crystal; space group; theory; birefringence at 589 nm, if that lies below the direct gap; refractive index at 589 nm, if that lies below the direct gap
Ge2S3; Cmcm; r2SCAN+rVV10 with independent particles and HSE06's gap, at 589 nm; 0.130; 2.58